Computed values

Crystal; Symmetry; Case; Theory; Remark; Result
Si2GeSn; Imm2; neutral Si vacancy (next to 1 Ge, 1 Si and 2 Sn), 32-atom cell; DFT (LDA); -; DOS within ~0.4 eV of EF 0.174 states/eV per atom
AlB2-type NbB2; P6/mmm; Ru substituting for Nb, 25% Ru; DFT (LDA); -; DOS within ~0.4 eV of EF 0.323 states/eV per atom
A15 Nb3Ge; Pm-3n; Li substituting for Ge, 25% Li; DFT (PBEsol); doubtful: the average over energy may be far from the value at the Fermi level itself, and can even change the other way; DOS within ~0.4 eV of EF 1.157 states/eV per atom
Al5CoCr; P4/mmm, No. 123; -; DFT (PBEsol); -; "DOS within ~0.4 eV of EF 0.474 states/eV per atom; spin polarization ratio near the Fermi energy 11.80 %; largest single-site spin moment (m_max) 2.381 μB"
GaIn2Ag9; P4/mmm, No. 123; -; DFT (LDA); -; DOS within ~0.4 eV of EF 0.325 states/eV per atom
Ti6CON; P42nm, No. 102; -; optB86b-vdW; -; DOS within ~0.4 eV of EF 0.544 states/eV per atom
Au6SrBa2; P-31m, No. 162; -; DFT (LDA); doubtful: the average over energy may be far from the value at the Fermi level itself, and can even change the other way; DOS within ~0.4 eV of EF 0.338 states/eV per atom
NiIr4; C2/m, No. 12; -; DFT (r2SCAN); -; DOS within ~0.4 eV of EF 1.131 states/eV per atom
In6NPSb4; Pmm2, No. 25; tin dopant on an antimony site (SnSb) (site 1 of 2), 1/8 substitution; DFT (r2SCAN); -; DOS within ~0.4 eV of EF 0.160 states/eV per atom
Al; I4/mmm, No. 139; substitutional ruthenium (RuAl), 3.12% Ru-doped; DFT (r2SCAN); -; DOS within ~0.4 eV of EF 0.354 states/eV per atom
AlV2C MAX phase; P63/mmc, No. 194; -; DFT (r2SCAN); -; DOS within ~0.4 eV of EF 0.538 states/eV per atom
Fe6BGe2; P-62m, No. 189; -; DFT (LDA); -; "DOS within ~0.4 eV of EF 0.724 states/eV per atom; spin polarization ratio near the Fermi energy -45.49 %; largest single-site spin moment (m_max) 2.262 μB"
NiCo3Pd4Ge4; I-42m, No. 121; -; DFT (PBEsol); -; "DOS within ~0.4 eV of EF 0.797 states/eV per atom; spin polarization ratio near the Fermi energy -19.49 %; largest single-site spin moment (m_max) 0.311 μB; mixing enthalpy with respect to P4/nmm PdNiGe and P4/nmm PdCoGe -6.230 meV atom⁻¹"
AlPt3; Pm-3m, No. 221; tin dopant on an aluminum site (SnAl), 1/8 substitution; r2SCAN+SOC; -; DOS within ~0.4 eV of EF 0.538 states/eV per atom
FePd9Ag2; P4/mmm; neutral Pd vacancy (site 2 of 4), 24-atom cell; r2SCAN+rVV10; -; "DOS within ~0.4 eV of EF 0.784 states/eV per atom; spin polarization ratio near the Fermi energy -26.22 %; net spin magnetisation per cell 11.08 μB; largest single-site spin moment (m_max) 3.621 μB"
MgScGa6; P4/mmm; -; HSE03; -; DOS within ~0.4 eV of EF 0.358 states/eV per atom